Calculations on a neutral N vacancy (site 2 of 4) in Hf3Zr5N8 in P-1 (32-atom cell) with DFT (PBEsol) yield a N(E) within ~0.4 eV of E_F of 0.316 states/eV per atom.

Calculations on a neutral vacancy on the aluminum sublattice (5-fold site) in Sr2Pt4GaAl3 in P-4m2 (30-atom supercell) with hybrid DFT (HSE06) yield a N(E) within ~0.4 eV of E_F of 0.378 states/eV per atom.

Calculations on L21 TiCu2Al with hybrid DFT (HSE06) yield a N(E) within ~0.4 eV of E_F of 0.333 states/eV per atom.

Calculations on a lead-for-tin substitution (site 1 of 4) in Ba2Ga3Sn5 in C222 (1 out of 15) with DFT (r2SCAN) yield a N(E) within ~0.4 eV of E_F of 0.385 states/eV per atom.

With DFT (r2SCAN), we obtain for Sc3Ag2RhGe3 in Amm2 a N(E) within ~0.4 eV of E_F of 0.451 states/eV per atom.

Calculations on TaCuGaAl in Pmmm with HISS yield a N(E) within ~0.4 eV of E_F of 0.182 states/eV per atom.

Calculations on a copper-for-nickel substitution (next to 4 Fe, 4 Ni and 4 Pt) in MnFe2Pt2Ni5 in P4/mmm (20% Cu doping) with WC yield a N(E) within ~0.4 eV of E_F of 1.173 states/eV per atom, a spin polarization near the Fermi level of -20.01 %, a net μ_spin per cell of 10.87 μB and a maximum atom-resolved spin moment of 2.978 μB.

With SCAN, we obtain for Zn substituting for Ag in Mg4RhAg in P4/mmm (1 in 4) (remark: doubtful) a N(E) within ~0.4 eV of E_F of 0.303 states/eV per atom.

Calculations on La4AuBr5 in C2/m with hybrid DFT (HSE06) yield a N(E) within ~0.4 eV of E_F of 0.399 states/eV per atom.

Calculations on a neutral Ga-on-Zn antisite (4-fold site) in Ba2Pd4Zn3Ga in P-4m2 (30-atom cell) with DFT (PBEsol) yield a N(E) within ~0.4 eV of E_F of 0.458 states/eV per atom.

With SCAN+rVV10, we obtain for a tin-for-titanium substitution (site 1 of 4) in Ti4VC2N3 in R3m (1 out of 16) a N(E) within ~0.4 eV of E_F of 0.378 states/eV per atom.

With DFT (r2SCAN), we obtain for a titanium-for-niobium substitution (site 2 of 2) in TaNb2WP4 in Pmm2 (1 out of 8) a N(E) within ~0.4 eV of E_F of 0.305 states/eV per atom.

Calculations on a titanium-for-hafnium substitution in HfNi2ZnAl4 in I4/mmm (1 out of 4) with hybrid DFT (HSE06) yield a N(E) within ~0.4 eV of E_F of 0.302 states/eV per atom.

Calculations on an aluminum-for-zinc substitution (9-fold site) in Pt2Zn3Ge2 in P63/mmc (1 out of 18) with HSEsol yield a N(E) within ~0.4 eV of E_F of 0.226 states/eV per atom.

With SG4, we obtain for an iodine-for-tellurium substitution (site 4 of 6) in Ge3Bi2Te6 in Cm (1 out of 18) a N(E) within ~0.4 eV of E_F of 0.317 states/eV per atom.

With r2SCAN+rVV10, we obtain for a neutral germanium-on-chromium antisite defect in V6CrGe in Pm-3 (32-atom supercell) a N(E) within ~0.4 eV of E_F of 0.909 states/eV per atom.